amorphous SiH (atomic ratio Si:H = 58:42, density 2.069 g/cm³); DFT-r2SCAN (remark: a learned potential made the glass); ε(0) 11.6
amorphous Si55B26Al19 oxide; DFT-r2SCAN (remark: a learned potential made the glass); ε(0) 4.09
amorphous Se$_{0.59}$S$_{0.21}$As$_{0.14}$Si$_{0.06}$; DFT-r2SCAN (remark: a learned potential made the glass); ε(0) 7.46
amorphous Ti$_{0.46}$Nb$_{0.32}$Ta$_{0.22}$O$_x$; DFT-r2SCAN (remark: a learned potential made the glass); ε(0) 24.3